First-principles data

SOGGA run on tetragonal PbSn2ZnS4 [No. 99] finished: volume = 22.2 Å³ per atom
SevenNet-l3i5 (machine-learned potential) run on Ba2BiVN4 [P4mm] finished: volume = 18.2 Å³ per atom
PBEsol run on Ag3Cu3P2S8 [P1] finished: volume = 18.6 Å³ per atom
rev-vdW-DF2 run on monoclinic ordered Hf0.5Zr0.5SSe [No. 12] finished: formation energy = -1.54 eV per atom